Calculated properties

| compound | symmetry | theory | result |
|---|---|---|---|
| C8H8B2F4 | P21/c | r2SCAN+rVV10 | electron density of states mass 3.8 m_e; effective density of conduction states at 300 K 1.8e+20 per cm³; distance to the next conduction band 0.00 eV; hole mass 4.9 m_e; hole density of states mass 7.0 m_e; effective density of valence states at 300 K 4.6e+20 per cm³ |
| Ag2P2O7 | C2/m | DFT-r2SCAN | electron density of states mass 14 m_e; effective density of conduction states at 300 K 1.3e+21 per cm³; distance to the next conduction band of its spin 0.00 eV; hole mass 1.7 m_e; hole density of states mass 3.2 m_e; effective density of valence states at 300 K 1.4e+20 per cm³ |
| VP2O7 | Fdd2 | r2SCAN+U | electron density of states mass 13 m_e; effective density of conduction states at 300 K 1.1e+21 per cm³; distance to the next conduction band of its spin 0.10 eV; hole density of states mass 24 m_e; effective density of valence states at 300 K 3e+21 per cm³; distance to the next valence band of its spin 1.83 eV |
| Mn2K3Br2Cl5 | I4/mmm | r2SCAN+U+rVV10 | electron density of states mass 5.4 m_e; effective density of conduction states at 300 K 3.1e+20 per cm³; distance to the next conduction band of its spin 0.00 eV; hole mass 3.9 m_e; hole density of states mass 5.2 m_e; effective density of valence states at 300 K 3e+20 per cm³ |
| PuGaF6 | R-3m | DFT-r2SCAN | electron density of states mass 8.6 m_e; effective density of conduction states at 300 K 6.3e+20 per cm³; distance to the next conduction band of its spin 0.00 eV; distance to the conduction bottom of the other spin 1.45 eV; hole density of states mass 29 m_e; effective density of valence states at 300 K 3.9e+21 per cm³ |
| TaK3Po3Se | R3m | r2SCAN+rVV10 | electron density of states mass 2.1 m_e; effective density of conduction states at 300 K 7.4e+19 per cm³; distance to the next conduction band 0.00 eV; hole mass 0.58 m_e; hole density of states mass 0.64 m_e; effective density of valence states at 300 K 1.3e+19 per cm³ |
| Na5Pr4Ge4O16F | I-4 | DFT-r2SCAN | electron density of states mass 0.47 m_e; effective density of conduction states at 300 K 8.1e+18 per cm³; distance to the next conduction band 1.48 eV; hole mass 12 m_e; hole density of states mass 13 m_e; effective density of valence states at 300 K 1.2e+21 per cm³ |
| NpCa2Cs2S6 | C2/m | r2SCAN+rVV10 | electron density of states mass 4.7 m_e; effective density of conduction states at 300 K 2.6e+20 per cm³; distance to the next conduction band of its spin 0.02 eV; hole mass 2.7 m_e; hole density of states mass 2.7 m_e; effective density of valence states at 300 K 1.1e+20 per cm³ |
| C8H5N5 | P-1 | r2SCAN+rVV10 | electron density of states mass 8.6 m_e; effective density of conduction states at 300 K 6.3e+20 per cm³; distance to the next conduction band 0.01 eV; hole mass 7.9 m_e; hole density of states mass 9.1 m_e; effective density of valence states at 300 K 6.9e+20 per cm³ |
| Sr2NCl3 | C2/m | r2SCAN+rVV10 | electron density of states mass 8.6 m_e; effective density of conduction states at 300 K 6.3e+20 per cm³; distance to the next conduction band 1.06 eV; hole mass 4.3 m_e; hole density of states mass 6.1 m_e; effective density of valence states at 300 K 3.8e+20 per cm³ |
| Ba2Si2O5(OH)2·H2O | Fdd2 | DFT-r2SCAN | electron density of states mass 0.47 m_e; effective density of conduction states at 300 K 8.1e+18 per cm³; distance to the next conduction band 1.12 eV; hole mass 12 m_e; hole density of states mass 11 m_e; effective density of valence states at 300 K 8.9e+20 per cm³ |
| Hg2Rb3Br7 | Cmmm | r2SCAN+rVV10 | electron density of states mass 0.28 m_e; effective density of conduction states at 300 K 3.7e+18 per cm³; distance to the next conduction band 1.74 eV; hole mass 1.0 m_e; hole density of states mass 2.9 m_e; effective density of valence states at 300 K 1.3e+20 per cm³ |
| NiCuNaF6 | P-31c | r2SCAN+U | electron density of states mass 39 m_e; effective density of conduction states at 300 K 6e+21 per cm³; distance to the next conduction band of its spin 0.00 eV; hole density of states mass 39 m_e; effective density of valence states at 300 K 6.1e+21 per cm³; distance to the next valence band of its spin 0.00 eV |
| antimony trifluoride (SbF3) | P212121 | DFT-r2SCAN | electron density of states mass 2.4 m_e; effective density of conduction states at 300 K 9.6e+19 per cm³; distance to the next conduction band 0.07 eV; hole mass 2.9 m_e; hole density of states mass 9.3 m_e; effective density of valence states at 300 K 7.1e+20 per cm³ |
| ZnCuKF6 | Imma | DFT-r2SCAN | electron density of states mass 3.5 m_e; effective density of conduction states at 300 K 1.6e+20 per cm³; distance to the next conduction band of its spin 0.00 eV; hole mass 2.4 m_e; hole density of states mass 2.9 m_e; effective density of valence states at 300 K 1.3e+20 per cm³ |
| NaGe3SbTe5 | R3m | r2SCAN+rVV10 | electron density of states mass 1.8 m_e; effective density of conduction states at 300 K 6.1e+19 per cm³; distance to the next conduction band 0.00 eV; hole mass 0.44 m_e; hole density of states mass 1.5 m_e; effective density of valence states at 300 K 4.6e+19 per cm³ |